Crystal  Symmetry  Case  Theory  Remark  Result  experiment
CdAt2  P-3m1  sheet, 1 layer  LDA  -  computed smallest direct gap 1.825 eV  -
Ta3WS6Te2  P1, No. 1  Se-for-S substitution (next to 2 Ta and 1 W), substitution level 1/24  HSE06+D3(BJ)  doubtful: the cells may differ in a second way, such as a distortion that only some of them made, so their differences needn't come from the stated change  density of states within about 0.4 eV of the Fermi level 0.302 states/eV per atom  -
carborundum  Amm2, No. 38  -  HSE  -  computed smallest direct gap 1.102 eV  SiC (cubic, F-43m): smallest direct gap = 6.0 eV (300 K)
CrAl12  Im-3, No. 204  (001) facet, slab thickness = 3.7 Å  HSE  doubtful: it includes the strain energy of another functional's geometry  surface energy 1.01 J/m2  -
TaNbMnB4  Imm2  (010) surface, 8.0 Å film  GGA-PBEsol  -  density of states within about 0.2 eV of the Fermi level 0.572 states/eV per atom; spin polarisation near the Fermi level -0.12 %; largest spin moment on one atom 2.318 μB  -
Ni2AuAgSn4  C2/m, No. 12  -  BEEF-vdW  doubtful: it includes the strain energy of another functional's geometry  formation energy -0.10 eV/atom  -
BaLaAu4  -  (11-20) film, about 7 Å thick, orientation given in the ordered crystal's axes, with platinum in place of the outermost gold  r²SCAN  -  work function 3.47 eV  -
Sr2PdAl  R3m, No. 160  (11-20) facet, slab thickness = 17.4 Å  HSE  -  density of states within about 0.2 eV of the Fermi level 0.627 states/eV per atom  -
TiSnS3Se  Cm  sheet, 1 layer  GAM  doubtful: it includes the strain energy of another functional's geometry  formation energy -0.43 eV/atom  -
CdSn3Se4  R-3m, No. 166  neutral antisite Sn on the Se sublattice (next to 6 Sn), 32-atom supercell  LDA  -  computed gap between filled and empty levels 0.000 eV  -
Sc3Pt2Al  C2/m, No. 12  Cd-for-Al substitution, substitution level 1/6  r²SCAN  -  lattice constant a 15.18 Å; lattice constant b 3.575 Å; lattice constant c 4.392 Å; mean distance from the doped site to its 12 nearest neighbours 3.012 Å; change in volume per atom 0.538 %  -
NbB3  C2/c  -  HSE  -  density of states within about 0.4 eV of the Fermi level 0.192 states/eV per atom  -